HSE06 ΔSCF on r2SCAN+rVV10 geometries gives a C atom (in C3H8N; bonded to 3 H and C) of the adsorbed product of the step Hf(NEtMe)4 → Hf(NEtMe)3* + NEtMe* on low-quartz SiO₂(0001), bare, siloxane-terminated (surface coverage 0.70 nm⁻²) (remark: its lab check passed, but had no case like this; the product may have lower forms) a C 1s core-level binding energy (CLBE, from the surface's pre-adsorption vacuum level, aligned to one measured peak) of 290.92 eV. PBEsol ΔSCF on r2SCAN+rVV10 geometries predicts that a C atom (in C5H12CuSi; bonded to 3 H and Si; one of 3 alike) of the adsorbed product of the step O-H* + Cu(hfac)(vtms) → O-Cu(vtms)* + Hhfac (vtms = vinyltrimethylsilane) on surface-hydroxylated m-HfO₂(1̄11) (2.3 OH_t and 2.3 OH_br per nm²) (surface coverage 0.76 nm⁻²) (remark: its lab check passed, but had no case like this; the product may have lower forms) has a C 1s core-level binding energy (CLBE, from the surface's pre-adsorption vacuum level, aligned to one measured peak) of 289.45 eV.